DFT results

[HISS] Ga_i near the a-Al2O3/a-InGaZn4O7 interface, 1.0 Å inward from interface 1 in amorphous InGaZn4O7, bonded to 5 O at q = +3 and to 3 O + 1 Zn at q = +1 (remark: one site in one model; a metastable level in HSE06; includes a wider rearrangement of the stack; the defect moves or rebonds away from this site; the same calculation in HSE06 missed its lab check): transition level above valence band of amorphous InGaZn4O7 (+2/+1) = 2.53 eV